Calculated properties

W diffusion along the symmetric tilt grain boundary of hcp Ru with boundary plane (11-22) and tilt axis [1-100] by DFT (r2SCAN) (remark: this method missed its lab check) → energy of the segregated solute minus that at its most stable site in bulk Ru -0.16 eV